AgNaN₂O₄ (Fdd2, no. 43), (100)-oriented surface, 9.6 Å slab | r²SCAN | electron affinity 3.4 eV
Na₂KSb, thin film exposing the (110) face, thickness of about 8 Å, with substitution of the outermost Na by Li | HISS+SOC | electron affinity 2.7 eV
PbAg₂Br₄ (C2/m, no. 12), (010)-oriented surface, 11.2 Å slab | HSE | electron affinity 3.6 eV
β-SrCN2 (R-3m), (11-20) surface, 7.9 Å film | r²SCAN+rVV10 | electron affinity 1.3 eV
Ga2Te5 (C2/m), sheet, 2 layers | PBEsol+D3(BJ) | electron affinity 3.9 eV
HgCu₂SiS₂Se₂ (Fmm2, no. 42), (110)-oriented surface, 8.3 Å slab | r²SCAN | electron affinity 5.6 eV
Pb₄MgS₂Se₃ (R3m, no. 160), (112̄0)-oriented surface, 8.3 Å slab | GGA-PBEsol (remark: doubtful: the cells may differ in a second way, such as a distortion that only some of them made, so their differences needn't come from the stated change) | electron affinity 3.4 eV
ordered Mg₀.₅Hg₀.₅Se (Pna2₁, no. 33), (100)-oriented surface, 14.8 Å slab | HSE | electron affinity 4.3 eV
InSrClBr₂ (P2₁/m, no. 11), (010)-oriented surface, 11.8 Å slab | HSE | electron affinity 2.0 eV
LaAgOSe (P4/nmm), (100) surface, 10.2 Å film | r²SCAN | electron affinity 2.6 eV
Zr2TiGeO8 (Cmmm), (010) surface, 10.0 Å film | GGA-PBEsol | electron affinity 5.9 eV
GaIn₂As₃ (C222₁, no. 20), (110)-oriented surface, 5.7 Å slab | HSE | electron affinity 3.9 eV